Within DFT-PBEsol, AuKBr₃ (space group C2/m) is found to have a mean electron effective mass of 0.20 electron masses.